Computed values

Calculations on lanthanum-doped tetragonal ZrO2 (space group P42/nmc) with La on 6.25% of its cation sites and compensating vacancies on 1.56% of its O sites (coherent with the (111) plane of the polar phase at +3% biaxial strain, in its own most stable orientation, one SQS supercell (Zr30La2O63)) with DFT-LDA (remark: the same calculation in r2SCAN+rVV10 missed its lab check; the tetragonal cell is distorted, and is tetragonal only on average) yield an excess energy over the monoclinic thin film of 10.6 meV per formula unit.